DFT results

With BEEF-vdW, we obtain for tellurium-site antimony (site 2 of 3) in ordered HfS<sub>0.5</sub>Te<sub>1.5</sub> (space group Pm, No. 6) (on 1 of 12 sublattice sites) a mean density of states in a window of roughly ±0.4 eV centred on E<sub>F</sub> of 0.270 states/eV per atom.

Calculations on an ordered Cd<sub>0.8</sub>Zn<sub>0.2</sub>Te(010) slab (space group Cm, No. 8) (t<sub>film</sub> = 6.8 Å) with HSE06 hybrid DFT yield an ionisation energy of 5.74 eV.

With DFT (PBEsol), we obtain for a Ge1 O6 V2(100) slab (space group C2/m, No. 12) (t<sub>film</sub> = 20.6 Å) a mean density of states in a window of roughly ±0.2 eV centred on E<sub>F</sub> of 0.405 states/eV per atom, a spin polarization near E<sub>F</sub> of 94.92 % and a maximum spin magnetic moment on a single atom of 0.930 μ_B.

With rMS-RPBEl, we obtain for Ba1 Pt1 Sr1 Zn1 (space group R3m, No. 160) (remark: doubtful) an average Fermi velocity of 3.335 10⁵ m/s.

Calculations on Sc5Sn3 (space group P63/mcm) with OFR2 yield a mean density of states in a window of roughly ±0.4 eV centred on E<sub>F</sub> of 0.717 states/eV per atom.

Calculations on BaMnIrAs2 (space group I-4m2) with r2SCAN meta-GGA (remark: not the ground state) yield an a of 4.044 Å, a c-axis lattice parameter of 13.29 Å, a mass density of 8.167 g/cc, an average nearest-neighbor distance of 2.672 Å and a minimum interatomic distance of 2.485 Å.

With r2SCAN+D3(BJ)-ATM, we obtain for the (100) surface of ZrPd7As2 (space group I4/mmm) (8.1 Å film) a surface energy γ of 1.55 J/m^2.

Calculations on a C1 Ge1 Si1(110) slab (space group I4<sub>1</sub>md, No. 109) (t<sub>film</sub> = 4.7 Å) with r2SCAN+SOC (remark: doubtful: it includes the strain energy of another functional's geometry) yield a surface energy γ of 1.12 J/m^2.

Calculations on Hf2VSnS8 (space group P2/m) with r2SCAN+D3(BJ) yield an atomic volume of 21.6 Å^3/atom.

With DFT (PBEsol), we obtain for Ge2Si3C5 (space group Imm2) a mean density of states in a window of roughly ±0.2 eV centred on E<sub>F</sub> of 0.148 states/eV per atom.

Calculations on boron-site phosphorus in B1 Pt6 Sb1 Sr2 (space group R-3m, No. 166) (on 1 of 4 sublattice sites) with PET-MAD-S 1.6 (machine-learned potential) yield a substitution energy E<sub>sub</sub> of -0.58 eV.

Calculations on the (10-10) surface of Au2In6Sn (space group P-3m1) (12.1 Å film) with SevenNet-0 (machine-learned potential) yield a surface energy γ of 0.37 J/m^2.

Calculations on a neutral missing strontium atom in In6 Ir1 Sr1 (space group Pmma, No. 51) (32-atom supercell) with r2SCAN meta-GGA yield a mean density of states in a window of roughly ±0.4 eV centred on E<sub>F</sub> of 0.301 states/eV per atom.

With DFT (PBEsol), we obtain for Cr1 Mo1 W1 (space group P4/nmm, No. 129) a lowest Γ-point phonon frequency excluding acoustic modes (imaginary reported as negative) of 87.96 1/cm.

Calculations on Ru3 Sc2 Sn1 (space group P-3m1, No. 164) with r2SCAN meta-GGA yield a mean density of states in a window of roughly ±0.4 eV centred on E<sub>F</sub> of 0.713 states/eV per atom.

With BLYP, we obtain for Au1 Br7 Cs2 (space group I4/mmm, No. 139) an effective mass of electrons of 0.44 m0.